With DFT (r2SCAN), we obtain for Ta3V3Sb2 (No. 155) a mean Bader charge (Ta) of 0.21 e, a mean Bader charge (V) of 0.56 e and a mean Bader charge (Sb) of -1.17 e. With DFT (r2SCAN), we obtain for Ba6Au5Sb (No. 71) a mean Bader charge (Ba) of 1.25 e, a mean Bader charge (Au) of -1.19 e and a mean Bader charge (Sb) of -1.56 e.